Computed values

Pt2Al3 [P-3m1, no. 164] (0.2 at.% Pt-rich) was studied in PBEsol + dilute-defect thermodynamics (remark: the same calculation in r2SCAN missed its lab check on diffusion in compounds; a lower path may exist), where its E_a,eff for V_Pt-mediated diffusion along [001] at 300 °C (formation + migration) equals 5.74 eV, its total effective activation energy Q_c for diffusion parallel to the c axis by the Al antisite/vacancy defect pair at 300 °C, sum of formation and migration terms equals 9.54 eV, its total effective activation energy Q_c for diffusion parallel to the c axis by the Pt antisite/vacancy defect pair at 300 °C, sum of formation and migration terms equals 2.69 eV, its Q_eff for c-axis diffusion via divacancies at 300 °C, E_f + E_m equals 5.44 eV and its apparent activation energy for diffusion parallel to c by the Pt interstitial mechanism at 300 °C, formation and migration energies combined equals 3.12 eV.